Simulation summary

formula	system	theory	remark	result
gaseous WBr	name: tungsten monobromide	ωB97M-V//ωB97X-D3(BJ)	-	change in the cation's energy on relaxing from the neutral's geometry -0.15 eV
gaseous Sn(allyl)	name: (allyl)tin	ωB97M-V//ωB97X-D3(BJ)	-	change in the cation's energy on relaxing from the neutral's geometry -0.06 eV; change in the anion's energy on relaxing from the neutral's geometry (the anion is rearranged) -0.33 eV
gaseous Ni(PH3)	name: (phosphine)nickel	ωB97M-V//ωB97X-D3(BJ)	-	change in the cation's energy on relaxing from the neutral's geometry -0.19 eV; change in the anion's energy on relaxing from the neutral's geometry -0.27 eV
gaseous WF6(PMe3)	name: hexafluoro(trimethylphosphine)tungsten	ωB97M-V//ωB97X-D3(BJ)	-	change in the cation's energy on relaxing from the neutral's geometry (the cation is in loosely held pieces) -3.00 eV; change in the anion's energy on relaxing from the neutral's geometry (the anion is in loosely held pieces) -1.05 eV
gaseous SiFI	name: fluoroiodosilylene	ωB97M-V//ωB97X-D3(BJ)	-	change in the cation's energy on relaxing from the neutral's geometry -0.22 eV; change in the anion's energy on relaxing from the neutral's geometry -0.25 eV
gaseous IrF3(OH)	name: trifluoro(hydroxo)iridium	ωB97M-V//ωB97X-D3(BJ)	a ground state's spin is unsure; spin-contaminated	change in the cation's energy on relaxing from the neutral's geometry -0.49 eV
gaseous Ru(CO)3(N2)	name: tricarbonyl(dinitrogen)ruthenium	ωB97M-V//ωB97X-D3(BJ)	-	change in the cation's energy on relaxing from the neutral's geometry -0.87 eV; change in the anion's energy on relaxing from the neutral's geometry -0.28 eV
gaseous Mo(NtBu)F	name: (tert-butylimido)fluoromolybdenum	ωB97M-V//ωB97X-D3(BJ)	-	change in the cation's energy on relaxing from the neutral's geometry -0.29 eV; change in the anion's energy on relaxing from the neutral's geometry -0.06 eV
gaseous Cu(OEt)	name: ethoxocopper	ωB97M-V//ωB97X-D3(BJ)	-	change in the cation's energy on relaxing from the neutral's geometry -0.15 eV; change in the anion's energy on relaxing from the neutral's geometry -0.08 eV
gaseous GaHCl2	name: dichlorohydridogallium	ωB97M-V//ωB97X-D3(BJ)	-	change in the cation's energy on relaxing from the neutral's geometry -0.75 eV; change in the anion's energy on relaxing from the neutral's geometry -1.17 eV
gaseous AlCl2Br	name: bromodichloroaluminium	ωB97M-V//ωB97X-D3(BJ)	-	change in the cation's energy on relaxing from the neutral's geometry -0.45 eV; change in the anion's energy on relaxing from the neutral's geometry -1.18 eV
gaseous Hf(OEt)	name: ethoxohafnium	ωB97M-V//ωB97X-D3(BJ)	spin-contaminated	change in the cation's energy on relaxing from the neutral's geometry -0.19 eV
gaseous Hacnac	name: 4-methylamino-3-penten-2-one	ωB97M-V//ωB97X-D3(BJ)	-	change in the cation's energy on relaxing from the neutral's geometry -0.19 eV
gaseous TiCp(OMe)2	name: (cyclopentadienyl)dimethoxotitanium	ωB97M-V//ωB97X-D3(BJ)	-	change in the cation's energy on relaxing from the neutral's geometry -0.23 eV
gaseous SiF(OH)	name: fluoro(hydroxo)silicon	ωB97M-V//ωB97X-D3(BJ)	-	change in the cation's energy on relaxing from the neutral's geometry -0.61 eV
gaseous LaF	name: lanthanum monofluoride	ωB97M-V//ωB97X-D3(BJ)	spin-contaminated; not a one-electron transition, so may not be a spectrum's first strong band	change in the cation's energy on relaxing from the neutral's geometry -0.05 eV
gaseous IrO	name: iridium monoxide	ωB97M-V//ωB97X-D3(BJ)	a ground state's spin is unsure	change in the cation's energy on relaxing from the neutral's geometry 0.00 eV; change in the anion's energy on relaxing from the neutral's geometry 0.00 eV
gaseous Zr(SiCl3)Cl3	name: trichloro(trichlorosilyl)zirconium	ωB97M-V//ωB97X-D3(BJ)	-	change in the cation's energy on relaxing from the neutral's geometry (the cation is rearranged) -1.00 eV; change in the anion's energy on relaxing from the neutral's geometry -0.52 eV
gaseous PdCp	name: (cyclopentadienyl)palladium	ωB97M-V//ωB97X-D3(BJ)	a structure keeps a stray imaginary mode	change in the cation's energy on relaxing from the neutral's geometry -0.10 eV; change in the anion's energy on relaxing from the neutral's geometry (the anion is rearranged) -0.31 eV
gaseous HfCl2(OH)2	name: dichlorodihydroxohafnium	ωB97M-V//ωB97X-D3(BJ)	-	change in the cation's energy on relaxing from the neutral's geometry -0.74 eV
gaseous Sn(SMe)4	name: tetrakis(methanethiolato)tin	ωB97M-V//ωB97X-D3(BJ)	-	change in the cation's energy on relaxing from the neutral's geometry -0.64 eV